At the r²SCAN ΔSCF on r²SCAN+rVV10 geometries level, a surface Al atom (bonded to 3 O, and to N of the adsorbate; 0.4 Å above the adsorbate-free surface's top heavy atom) beside intact adsorbed SiH2(NEt2)2 on clean α-Al2O3(0001) surface (adsorbed at a surface density of 0.73 × 10¹⁴ per cm²) (remark: its lab check passed, but had no case like this; partly dissociated, with a bond stretched by over 18%) shows an Al 2p3/2 binding energy shift relative to the substrate peak of -0.35 eV, an initial-state component of the Al 2p3/2 binding energy shift with respect to the substrate line of -0.54 eV and a core-hole screening contribution to the Al 2p3/2 BE shift relative to the substrate signal of 0.19 eV.

At the r²SCAN ΔSCF on r²SCAN+rVV10 geometries level, a surface Al atom (bonded to 6 Ni and 4 Al, and to Ga of the adsorbate; level with the adsorbate-free surface's top heavy atom) beside reacted GaEt3 (split into C4H10Ga (on Al and Ni) and C2H5 (on Al and Ni)) on bare NiAl (110) substrate (adsorbed at a surface density of 1.08 × 10¹⁴ per cm²) (remark: its lab check passed, but had no case like this; other products may be lower) shows an Al 2p3/2 binding energy shift relative to the substrate peak of 0.06 eV, an initial-state component of the Al 2p3/2 binding energy shift with respect to the substrate line of 0.28 eV and a core-hole screening contribution to the Al 2p3/2 BE shift relative to the substrate signal of -0.22 eV.

According to r²SCAN ΔSCF on r²SCAN+rVV10 geometries, a surface Al atom (bonded to 6 Ru and Al, and to N of the adsorbate; level with the adsorbate-free surface's top heavy atom) beside reacted NF3 (split into N (on Al and Ru) and 3 × F (on Al and Ru)) on bare RuAl (110) substrate (adsorbed at a surface density of 1.00 × 10¹⁴ per cm²) (remark: its lab check passed, but had no case like this; other products may be lower) has an Al 2p3/2 binding energy shift relative to the substrate peak of 0.60 eV, an initial-state component of the Al 2p3/2 binding energy shift with respect to the substrate line of 0.73 eV and a core-hole screening contribution to the Al 2p3/2 BE shift relative to the substrate signal of -0.13 eV.

At the PBEsol ΔSCF on r²SCAN+rVV10 geometries level, a surface Al atom (bonded to 3 N, and to Cl of the adsorbate; 1.7 Å below the adsorbate-free surface's top heavy atom; one of 2 alike) beside intact adsorbed HfCl4 on AlN(0001) with 0.75 F per top-layer Al atom (adsorbed at a surface density of 1.00 × 10¹⁴ per cm²) (remark: its lab check passed, but had no case like this; the slab has an unscreened polarization field; the slab's own field lowers the top's lines by roughly 0.55 eV against the substrate's; a bond of the surface opens) shows an Al 2p3/2 binding energy shift relative to the substrate peak of 0.28 eV.

According to r²SCAN ΔSCF on r²SCAN+rVV10 geometries, an Al atom (bonded to 2 C and Cl) of intact adsorbed AlMe2Cl on bare (111)-oriented aluminum surface (adsorbed at a surface density of 0.91 × 10¹⁴ per cm²) (remark: not checked against measurements) has an Al 2p3/2 XPS chemical shift vs. gas-phase Al(CH3)2Cl (its Al bonded to 2 C and Cl), corrected by adding the work function of the surface without the adsorbate of -3.45 eV, an initial-state part of the Al 2p3/2 shift (relative to Al bonded to 2 C and Cl in gaseous AlMe2Cl, after adding the adsorbate-free surface's work function) of -0.40 eV and a final-state (screening) part of the Al 2p3/2 shift (relative to Al bonded to 2 C and Cl in gaseous AlMe2Cl, after adding the adsorbate-free surface's work function) of -3.05 eV.